First-principles data

## Si2=N• dangling bond near the Si3N4/polar GaN interfaces, N-face (000-1) GaN/a-Si3N4 interface 2, 3.4 Å into the Si3N4
TASK results
remark: one site in one model; shallow levels aren't counted; the defect moves or rebonds away from this site
energetically favoured charge state with EF at the top of the GaN valence band: 1 e
most stable defect charge when the Fermi energy is at the bottom of the GaN conduction band: -1 e

## unsaturated bond on a Ga atom bonded to three N atoms, close to the interface of SiO2 on GaN(1-100), distance from interface 2 into the GaN: 0.7 Å
DFT-HSE06 results
remark: one site in one model; shallow levels aren't counted
energetically favoured charge state with EF at the top of the GaN valence band: 1 e
most stable defect charge when the Fermi energy is at the bottom of the GaN conduction band: 0.00 e

## interstitial H in the near-interface region of the Al2O3/GaN(0001) system, a-Al2O3 on Ga-face GaN(0001), interface 1, 3.7 Å into the a-Al2O3, 1 O neighbours for q = +1, 1 Al for q = -1
DFT-HSE06 results
remark: one site in one model; shallow levels aren't counted; its depth differs with its charge
energetically favoured charge state with EF at the top of the GaN valence band: 1 e
most stable defect charge when the Fermi energy is at the bottom of the GaN conduction band: -1 e

## V_N near the interface of coherently strained Al0.25Ga0.75N on GaN(0001), 3.6 Å into GaN from interface 2, N-face GaN (000-1) / Al0.25Ga0.75N, 4-fold Ga coordination
HISS results
remark: one site in one model; shallow levels aren't counted
energetically favoured charge state with EF at the top of the GaN valence band: 3 e
most stable defect charge when the Fermi energy is at the bottom of the GaN conduction band: -1 e